DFT results

r²SCAN run on Zn₅TeSe₄ (#160), evaluated at temperature T = 300 K finished: median free path (heat carriers) = 110 nm, median speed (heat carriers) = 2.2 km/s, median lifetime (heat carriers) = 46 ps
r²SCAN run on LaBS₃ (#11), evaluated at temperature T = 300 K finished: median free path (heat carriers) = 3.5 nm, median speed (heat carriers) = 2.0 km/s, median lifetime (heat carriers) = 1.7 ps